DFT (PBEsol) gives cubic Mn3Ir [Pm-3m] a minimum optical phonon frequency ω_min at the Γ point (imaginary modes negative) of 175.7 cm^-1.
DFT (PBEsol) predicts that Sr2Bi2O7 [Imma] (+1% biaxial strain in the (010) plane, other dimensions held) has a minimum optical phonon frequency ω_min at the Γ point (imaginary modes negative) of 38.39 cm^-1.
r2SCAN meta-GGA predicts that TiNiCuAl [F-43m] (-1% biaxial strain in the (001) plane) has a minimum optical phonon frequency ω_min at the Γ point (imaginary modes negative) of 133.8 cm^-1.
rev-vdW-DF2 gives SnO [Pmn21] a minimum optical phonon frequency ω_min at the Γ point (imaginary modes negative) of 95.38 cm^-1, a directionally averaged lattice thermal conductivity κ_L at room temperature of 10.21 W/(m·K) and an isotopically pure lattice thermal conductivity κ_pure at room temperature, averaged over x, y and z of 10.44 W/(m·K).